Calculated properties

At the HSE06 (partly with r²SCAN force constants) + T-matrix and Boltzmann transport level, a $\mathrm{Cr_{Si}}$ center in 3C-SiC (defect charge +2, concentration 1e20 cm⁻³, carrier-phonon scattering not included) (remark: the same calculation in r2SCAN missed its lab check on dopants that give free carriers; the defect's scattering is probably a little low; may not be converged in the phonon mesh; from a small supercell, whose images affect the defect strongly) shows a phonon thermal conductivity at 300 K with defect-induced force-constant changes but no mass difference of 371 W/(m K).
According to PBEsol (partly with r²SCAN force constants) + T-matrix and Boltzmann transport, a $\mathrm{B_{i}}$ center in Si-I (defect charge +1, concentration 1e20 cm⁻³, carrier-phonon scattering not included) (remark: the same calculation in r2SCAN missed its lab check on dopants that give free carriers; from a small supercell, whose images affect the defect strongly) has a phonon thermal conductivity at 300 K including only the defect's force-constant perturbation and not its mass of 95.5 W/(m K).
According to r²SCAN + T-matrix and Boltzmann transport, a $\mathrm{Ag_{In}}$ center in bixbyite In$_2$O$_3$ in Ia$\bar{3}$ (indium site of C2 point symmetry, uncharged, [defect] = 1 × 10²⁶ m⁻³) (remark: this method missed its lab check; the change in the bonds probably reaches beyond the atoms calculated) has a lattice thermal conductivity (T = 300 K, boundary mean free path Λ$_b$ = 20 nm) of 3.64 W/(m K), a lattice thermal conductivity (T = 300 K, boundary mean free path Λ$_b$ = 100 nm) of 6.07 W/(m K) and a lattice thermal conductivity (T = 300 K, boundary mean free path Λ$_b$ = 1000 nm) of 10.2 W/(m K).
According to HSE06 (partly with r²SCAN force constants) + T-matrix and Boltzmann transport, a $\mathrm{Y_{B}}$ center in c-BP (charge q = 0, with off-site relaxation of Y) (remark: the same calculation in r2SCAN missed its lab check; may not be converged in the phonon mesh; from a small supercell, whose images affect the defect strongly) has a lattice contribution to the thermal conductivity at 300 K with 1 × 10¹⁷ defects per cm³ of 529 W/(m K), a κ$_{ph}$ (T = 300 K, n$_{def}$ = 1 × 10¹⁸ cm⁻³) of 488 W/(m K), a 300 K lattice thermal conductivity at a defect density of 1E19 cm-3 of 324 W/(m K) and a phononic thermal conductivity at 300 K with 1 × 10²⁰ defects per cubic centimeter of 117 W/(m K).
At the PBEsol (partly with r²SCAN force constants) + T-matrix and Boltzmann transport level, Zn on Ga's site in wurtzite GaN in P63mc (charge -1, no free-carrier scattering, averaged over directions) (remark: the same calculation in r2SCAN missed its lab check on dopants that give free carriers; the defect's scattering is probably a little low) shows a lattice contribution to the thermal conductivity at 300 K with 1 × 10¹⁷ defects per cm³ of 224 W/(m K), a κ$_{ph}$ (T = 300 K, n$_{def}$ = 1 × 10¹⁸ cm⁻³) of 224 W/(m K), a 300 K lattice thermal conductivity at a defect density of 1E19 cm-3 of 217 W/(m K), a phononic thermal conductivity at 300 K with 1 × 10²⁰ defects per cubic centimeter of 178 W/(m K) and a κ$_L$ at 300 K with 1 × 10²¹ defects/cm³ of 101 W/(m K).
According to PBEsol (partly with r²SCAN force constants) + T-matrix and Boltzmann transport, Cu on Mg's site in MgO in Fm-3m (charge -1, no free-carrier scattering, 1e20 defects/cm³) (remark: the same calculation in r2SCAN missed its lab check on dopants that give free carriers) has a phonon thermal conductivity at 300 K with the defect's mass mismatch but unchanged force constants of 46.3 W/(m K).
According to PBEsol (partly with r²SCAN force constants) + T-matrix and Boltzmann transport, a $\mathrm{Al_{Hf}}$ center in monoclinic HfO$_2$ in P2$_1$/c (q = -1, defect density 1×10²⁰ cm⁻³, without phonon-carrier scattering, orientational average) (remark: the same calculation in r2SCAN missed its lab check on dopants that give free carriers; the defect's scattering is probably a little low; the host's anharmonic force constants fit less well than usual) has a phonon thermal conductivity at 300 K with defect-induced force-constant changes but no mass difference of 10.5 W/(m K).
According to r²SCAN + T-matrix and Boltzmann transport, Gd on Al's site in α-Al2O3 in R-3c (neutral, 1e20 defects/cm³, averaged over directions) (remark: this method missed its lab check; may not be converged in the phonon mesh) has a lattice thermal conductivity (T = 300 K, boundary mean free path Λ$_b$ = 20 nm) of 10.5 W/(m K), a lattice thermal conductivity (T = 300 K, boundary mean free path Λ$_b$ = 100 nm) of 15.5 W/(m K) and a lattice thermal conductivity (T = 300 K, boundary mean free path Λ$_b$ = 1000 nm) of 21.0 W/(m K).
According to PBEsol (partly with r²SCAN force constants) + T-matrix and Boltzmann transport, a $\mathrm{P_{In}}$ center in ZnInGaO$_4$ in R3m (ordered cell, q = +2, no phonon-electron scattering, isotropic average) (remark: the same calculation in r2SCAN missed its lab check on dopants that give free carriers; the defect's scattering is probably a little low; the real, disordered material conducts heat much less well) has a lattice contribution to the thermal conductivity at 300 K with 1 × 10¹⁷ defects per cm³ of 23.2 W/(m K), a κ$_{ph}$ (T = 300 K, n$_{def}$ = 1 × 10¹⁸ cm⁻³) of 23.1 W/(m K), a 300 K lattice thermal conductivity at a defect density of 1E19 cm-3 of 22.5 W/(m K), a phononic thermal conductivity at 300 K with 1 × 10²⁰ defects per cubic centimeter of 18.9 W/(m K) and a κ$_L$ at 300 K with 1 × 10²¹ defects/cm³ of 10.8 W/(m K).
According to PBEsol (partly with r²SCAN force constants) + T-matrix and Boltzmann transport, a $\mathrm{B_{Sn}}$ center in cassiterite (SnO$_2$) (charge state -1, off-site B (interstitial–vacancy-like), free-carrier scattering neglected, defect concentration 1×10²⁰ cm⁻³) (remark: the same calculation in r2SCAN missed its lab check on dopants that give free carriers; the defect's scattering is probably a little low) has a 300 K lattice thermal conductivity k$_{⊥c}$ of 20.4 W/(m K) and a lattice thermal conductivity along the c axis at 300 K of 27.5 W/(m K).
According to r²SCAN + T-matrix and Boltzmann transport, interstitial H in AlSb in F-43m (charge -1, no free-carrier scattering) (remark: this method missed its lab check on dopants that give free carriers; the defect's scattering is probably a little low) has a lattice contribution to the thermal conductivity at 300 K with 1 × 10¹⁷ defects per cm³ of 62.7 W/(m K), a κ$_{ph}$ (T = 300 K, n$_{def}$ = 1 × 10¹⁸ cm⁻³) of 61.3 W/(m K), a 300 K lattice thermal conductivity at a defect density of 1E19 cm-3 of 51.5 W/(m K), a phononic thermal conductivity at 300 K with 1 × 10²⁰ defects per cubic centimeter of 27.4 W/(m K) and a κ$_L$ at 300 K with 1 × 10²¹ defects/cm³ of 10.8 W/(m K).
At the r²SCAN + T-matrix and Boltzmann transport level, a $\mathrm{As_{Ge}}$ center in Ge-I (defect charge +1, carrier-phonon scattering not included) (remark: this method missed its lab check on dopants that give free carriers) shows a lattice contribution to the thermal conductivity at 300 K with 1 × 10¹⁷ defects per cm³ of 60.4 W/(m K), a κ$_{ph}$ (T = 300 K, n$_{def}$ = 1 × 10¹⁸ cm⁻³) of 60.4 W/(m K), a 300 K lattice thermal conductivity at a defect density of 1E19 cm-3 of 60.1 W/(m K), a phononic thermal conductivity at 300 K with 1 × 10²⁰ defects per cubic centimeter of 57.9 W/(m K) and a κ$_L$ at 300 K with 1 × 10²¹ defects/cm³ of 47.4 W/(m K).
At the HSE06 (partly with r²SCAN force constants) + T-matrix and Boltzmann transport level, a $\mathrm{Be_{Ga}}$ center in cubic GaAs (defect charge -1, concentration 1e20 cm⁻³, carrier-phonon scattering not included) (remark: the same calculation in r2SCAN missed its lab check on dopants that give free carriers; the defect's scattering is probably a little low) shows a lattice thermal conductivity (T = 300 K, boundary mean free path Λ$_b$ = 20 nm) of 6.25 W/(m K), a lattice thermal conductivity (T = 300 K, boundary mean free path Λ$_b$ = 100 nm) of 13.2 W/(m K) and a lattice thermal conductivity (T = 300 K, boundary mean free path Λ$_b$ = 1000 nm) of 24.8 W/(m K).
At the PBEsol (partly with r²SCAN force constants) + T-matrix and Boltzmann transport level, a $\mathrm{C_{B}}$ center in BN in F$\bar{4}$3m (charge state q = 0, spin S = 1/2, defect density 1×10²⁰ cm⁻³) (remark: the same calculation in r2SCAN missed its lab check; leaves out scattering by the defect's spin or reorientation) shows a phonon thermal conductivity at 300 K with the defect's mass mismatch but unchanged force constants of 866 W/(m K) and a phonon thermal conductivity at 300 K with defect-induced force-constant changes but no mass difference of 634 W/(m K).
According to r²SCAN + T-matrix and Boltzmann transport, Li on Si's site in beta-Si3N4 in P63/m (charge -3, no free-carrier scattering, 1e20 defects/cm³, averaged over directions) (remark: this method missed its lab check on dopants that give free carriers; the defect's scattering is probably a little low; this method makes the pure crystal's conductivity far too high) has a lattice thermal conductivity (T = 300 K, boundary mean free path Λ$_b$ = 20 nm) of 17.5 W/(m K), a lattice thermal conductivity (T = 300 K, boundary mean free path Λ$_b$ = 100 nm) of 34.9 W/(m K) and a lattice thermal conductivity (T = 300 K, boundary mean free path Λ$_b$ = 1000 nm) of 66.9 W/(m K).
According to HSE06 (partly with r²SCAN force constants) + T-matrix and Boltzmann transport, a $\mathrm{Ge_{Ga}}$ center in alpha-Ga$_2$O$_3$ in R$\bar{3}$c (q = +1, defect density 1×10²⁰ cm⁻³, without phonon-carrier scattering, orientational average) (remark: the same calculation in r2SCAN missed its lab check on dopants that give free carriers; the defect's scattering is probably a little low) has a lattice thermal conductivity (T = 300 K, boundary mean free path Λ$_b$ = 20 nm) of 5.59 W/(m K), a lattice thermal conductivity (T = 300 K, boundary mean free path Λ$_b$ = 100 nm) of 8.50 W/(m K) and a lattice thermal conductivity (T = 300 K, boundary mean free path Λ$_b$ = 1000 nm) of 12.3 W/(m K).
According to r²SCAN + T-matrix and Boltzmann transport, a $\mathrm{Sb_{B}}$ center in cubic BAs in F$\bar{4}$3m (1 × 10²⁰ neutral defects per cubic centimeter) (remark: this method missed its lab check; rough, as its electronic state depends on the k-points; rough, as an atom is too loosely held to be harmonic) has a phonon thermal conductivity at 300 K with the defect's mass mismatch but unchanged force constants of 143 W/(m K) and a phonon thermal conductivity at 300 K with defect-induced force-constant changes but no mass difference of 105 W/(m K).
According to HSE06 (partly with r²SCAN force constants) + T-matrix and Boltzmann transport, W on Si's site in zinc-blende GeSi in F-43m (ordered model, neutral, 2 unpaired electrons, 1e20 defects/cm³) (remark: the same calculation in r2SCAN missed its lab check; leaves out scattering by the defect's spin or reorientation; from a small supercell, whose images affect the defect strongly; the real, disordered material conducts heat much less well) has a phonon thermal conductivity at 300 K with the defect's mass mismatch but unchanged force constants of 45.2 W/(m K) and a phonon thermal conductivity at 300 K with defect-induced force-constant changes but no mass difference of 62.9 W/(m K).
At the HSE06 (partly with r²SCAN force constants) + T-matrix and Boltzmann transport level, a $\mathrm{Zr_{In}}$ center in cubic InAs in F$\bar{4}$3m (defect charge +1, concentration 1e20 cm⁻³, carrier-phonon scattering not included) (remark: the same calculation in r2SCAN missed its lab check on dopants that give free carriers) shows a phonon thermal conductivity at 300 K with the defect's mass mismatch but unchanged force constants of 26.4 W/(m K).
According to PBEsol (partly with r²SCAN force constants) + Boltzmann transport (3- and 4-phonon scattering), monoclinic ZrO$_2$ (spherical average) (remark: not checked against measurements; the host's anharmonic force constants fit less well than usual) has an isotopically pure lattice thermal conductivity at 300 K of 10.8 W/(m K).
According to PBEsol (partly with r²SCAN force constants) + T-matrix and Boltzmann transport, Si on Ga's site in zinc-blende GaSb in F-43m (charge +1, no free-carrier scattering, 1e20 defects/cm³) (remark: the same calculation in r2SCAN missed its lab check on dopants that give free carriers; the defect's scattering is probably a little low; the host's gap nearly or wholly closes in this functional) has a lattice thermal conductivity (T = 300 K, boundary mean free path Λ$_b$ = 20 nm) of 3.71 W/(m K), a lattice thermal conductivity (T = 300 K, boundary mean free path Λ$_b$ = 100 nm) of 7.96 W/(m K) and a lattice thermal conductivity (T = 300 K, boundary mean free path Λ$_b$ = 1000 nm) of 16.2 W/(m K).
According to PBEsol (partly with r²SCAN force constants) + T-matrix and Boltzmann transport, a $\mathrm{Y_{Al}}$ center in wurtzite AlN in P6$_3$mc (direction-averaged value for charge-neutral defects) (remark: the same calculation in r2SCAN missed its lab check) has a lattice contribution to the thermal conductivity at 300 K with 1 × 10¹⁷ defects per cm³ of 311 W/(m K), a κ$_{ph}$ (T = 300 K, n$_{def}$ = 1 × 10¹⁸ cm⁻³) of 297 W/(m K), a 300 K lattice thermal conductivity at a defect density of 1E19 cm-3 of 238 W/(m K), a phononic thermal conductivity at 300 K with 1 × 10²⁰ defects per cubic centimeter of 123 W/(m K) and a κ$_L$ at 300 K with 1 × 10²¹ defects/cm³ of 38.5 W/(m K).
At the r²SCAN + T-matrix and Boltzmann transport level, a $\mathrm{Cu_{Ga}}$ center in zinc-blende GaP in F$\bar{4}$3m (defect charge -2, concentration 1e20 cm⁻³, carrier-phonon scattering not included) (remark: this method missed its lab check on dopants that give free carriers; the defect's scattering is probably a little low; the change in the bonds probably reaches beyond the atoms calculated) shows a phonon thermal conductivity at 300 K with defect-induced force-constant changes but no mass difference of 80.2 W/(m K).
According to PBEsol (partly with r²SCAN force constants) + T-matrix and Boltzmann transport, a $\mathrm{H_{As}}$ center in zinc-blende AlAs in F$\bar{4}$3m (charge state +2, off-center H, free-carrier scattering neglected, defect concentration 1×10²⁰ cm⁻³) (remark: the same calculation in r2SCAN missed its lab check on dopants that give free carriers) has a phonon thermal conductivity at 300 K with the defect's mass mismatch but unchanged force constants of 44.9 W/(m K).